Simulation summary

[spin-polarized r²SCAN+rVV10 on geometries relaxed without spin] shorted MIM capacitor with a wurtzite GaN(0001) layer and LaNiO3(001) electrodes (LaO termination), 8 cation planes, cubic perovskite LaNiO3 electrodes pseudomorphically strained to the film, single domain (remark: the same calculation in r2SCAN+rVV10 missed its lab check; an electrode reconstructed; an interface reacted; includes any change in the interface's bonding): change in the electron barrier on polarization switching (pointing away from the electrode minus toward it) = 0.94 eV
[LDA on r²SCAN+rVV10 geometries] slab of hexagonal wurtzite Zn0.67Mg0.33O(0001) in contact on both sides with the (0001) surface of short-circuited zirconium electrodes, 8-cation-layer film, minority cations ordered in zigzag chains, hcp-Zr electrodes strained to the film lattice, monodomain (remark: the same calculation in r2SCAN+rVV10 missed its lab check; an interface reacted; carriers spilled into the film in r2SCAN+rVV10, so barriers and fields reflect a pinned band edge, not the interface; includes any change in the interface's bonding): change in the electron barrier on polarization switching (pointing away from the electrode minus toward it) = -0.71 eV